Simulation summary

monoclinic SrBiO3, +0.75% shear, axes [100] and [010] by GGA-PBEsol => total energy per atom referenced to zero strain 0.168 meV/atom, shear stress τ 0.459 GPa
AuVF6 [R-3], uniaxial [0001] strain of +2% by r²SCAN => total energy per atom referenced to zero strain 0.083 meV/atom, σ (uniaxial, tension positive) 0.295 GPa
Cu2CdGeTe4 [I-42m], +1.5% shear, axes [110] and [001] by N12 => total energy per atom referenced to zero strain 0.533 meV/atom, shear stress τ 0.414 GPa
lithium tetraselenophosphate [Pmn2_1], biaxially strained by -0.8% in the (010) plane by PET-MAD-S 1.6+D3(BJ) (machine-learned potential) => total energy per atom referenced to zero strain 0.383 meV/atom, average in-plane stress (tensile positive) -0.342 GPa